{"compound": "Cs3Bi3S3TeSe2", "space_group": "Cm", "method": "r2SCAN+rVV10", "remark": "doubtful: it includes the strain energy of another functional's geometry", "energy of mixing ΔE_mix (reference states: CsBiSTe and CsBiSSe, both in space group R3m) [meV per atom]": 8.271}